Calculated properties

Calculations on RbInO2 (R-3m) with GGA-PBEsol yield a low-frequency dielectric constant of 11.5.
Calculations on CsIrTe2 (R-3m) (+2.25% uniaxial deformation along [0001]) with r2SCAN+D3(BJ)-ATM (remark: doubtful) yield a low-frequency dielectric constant of 13.3.